First-principles data

Compound & Space group & Method & Calculated band gap [eV] \\
\hline
inverse trirutile Cr2WO6 & No. 136 & HSE06 & 2.89 \\